Simulation summary

formula & case & functional & result \\
\hline
gaseous TiCl2(NEt2)⁺ & singlet, rearranged, cation of: dichloro(diethylamido)titanium & ωB97X-D3(BJ) & minimum interatomic separation between Ti and Cl 2.143 Å; Ti–N distance 1.761 Å \\
gaseous TiCl3(acac) & name: (acetylacetonato)trichlorotitanium & ωB97X-D3(BJ) & length of the shortest bond between central Ti and ligand Cl 2.194 Å; longest centre–ligand distance r_max(Ti–Cl) 2.216 Å; length of the shortest bond between central Ti and ligand O 1.897 Å; longest centre–ligand distance r_max(Ti–O) 2.032 Å; min ∠Cl-Ti-Cl 97 degrees; largest angle subtended at Ti by two Cl atoms 117 degrees \\
gaseous TiCl3(hfac) & hfac: hexafluoroacetylacetonato & PBE0-D3(BJ) & shortest Ti-Cl distance, centre to ligand 2.181 Å; longest titanium-chlorine distance from centre to ligand 2.196 Å; shortest Ti-O distance, centre to ligand 1.946 Å; longest titanium-oxygen distance from centre to ligand 2.076 Å; IAO atomic charge at the Ti centre 1.30 e; net Bader charge on the Ti center 2.18 e \\